The (10-10) surface plane of Li5Al4 in P-3m1 (thickness t = 15.4 Å) was studied in PBE+D3(BJ) (remark: doubtful: it includes the strain energy of another functional's geometry), where its surface formation energy equals 1.23 J m⁻².

Within PET-OMat-S (machine-learned potential), the (001) surface plane of ordered In0.5Ga0.5Bi in P-4m2 (thickness t = 19.0 Å) is found to have a surface formation energy of 0.17 J m⁻².

The (010) surface of Na2CuO2 in Immm (6.8 Å film) was studied in RPBE (remark: doubtful), where its surface formation energy equals 0.68 J m⁻².

Within r2SCAN, the (11-20) surface plane of IrPtAu2 in P-6m2 (thickness t = 4.1 Å) is found to have a surface formation energy of 1.62 J m⁻².

The (101) surface of BaCr2As2 in I4/mmm (11.8 Å film) was studied in PET-OMat-S (machine-learned potential) (remark: not the ground state), where its surface formation energy equals 0.88 J m⁻².

Within PBE, the (11-20) surface plane of ordered Mg0.2Zn0.8S in R3m (thickness t = 5.8 Å) is found to have a surface formation energy of 0.45 J m⁻².

The (11-20) surface of Si2CGe in P3m1 (7.1 Å film) was studied in PET-OMat-S (machine-learned potential), where its surface formation energy equals 0.85 J m⁻².

The (001) surface plane of rock-salt lithium chloride (thickness t = 12.8 Å) was studied in PBEsol, where its surface formation energy equals 0.17 J m⁻².